## ordered Sn0.5Ge0.25Si0.25 (P-3m1, no. 164), neutral silicon monovacancy, 32-atom supercell
DFT (r2SCAN) results
density of states within about 0.4 eV of the Fermi level: 0.263 states/eV per atom

## intermetallic SrMgAg5 (I-4m2, no. 119)
BEEF-vdW results
density of states within about 0.4 eV of the Fermi level: 0.362 states/eV per atom

## Al5N4As (Cm, no. 8)
WC results
density of states within about 0.4 eV of the Fermi level: 0.089 states/eV per atom

## HfZrN (P3m1)
WC results
density of states within about 0.4 eV of the Fermi level: 0.752 states/eV per atom